SrCuScS₃ (Cmcm) by r2SCAN -> average Sr vibrational frequency ωav 106 cm^-1, average Cu vibrational frequency ωav 130 cm^-1, average Sc vibrational frequency ωav 199 cm^-1, average S vibrational frequency ωav 240 cm^-1